Computed values

| Formula | Method | Remark | Result |
|---|---|---|---|
| the reaction RuO(EtCp)* → RuO* + (EtCp)* on Ru(0001) | harmonic transition-state theory on RPBE//rev-vdW-DF2 | DFT didn't follow the whole path | log10 of the forward rate coefficient in s⁻¹ at 200 °C -5.7; log10 of the forward rate coefficient in s⁻¹ at 300 °C -2.6; log10 of the forward rate coefficient in s⁻¹ at 400 °C -0.4; 300 °C reverse rate constant per site at unit coverages, log10(k/s⁻¹) -1.1 |
| elementary step CH2C(O)CHC* + O* → CHC(O)CHC* + OH* on Mo(110) | harmonic transition-state theory on r²SCAN+rVV10//rev-vdW-DF2 | the same calculation in rev-vdW-DF2 missed its lab check on barriers | log10 of the forward rate constant in s⁻¹ at 200 °C, per site at unit coverages -3.4; log10 of the forward rate constant in s⁻¹ at 300 °C, per site at unit coverages -0.5; log10 of the forward rate constant in s⁻¹ at 400 °C, per site at unit coverages 1.5; 300 °C reverse rate constant per site at unit coverages, log10(k/s⁻¹) 9.4 |